Calculated properties

r2SCAN gives rhombohedral YNiZn4 (R3m) (on the lattice of YPdZn4) a lowest zone-center optical phonon frequency (negative if imaginary) of 66.11 1/cm.
mTASK predicts that SnGeSi2O8 (Cmm2) has a hole effective mass mh* harmonically averaged over directions of 1.393 m₀.